Computed values

Within HISS, F_O in a-InGaZnO$_{4}$ (cooling rate 3 K/ps) (at an O site originally bonded to Ga at 1.85 Å, Zn at 1.97 Å, Zn at 2.14 Å, In at 2.21 Å) (remark: a learned potential made the glass; not checked against measurements; one site in one model; includes a lasting rearrangement of the glass) is found to have a (+/-) transition level below the conduction band of -0.57 eV.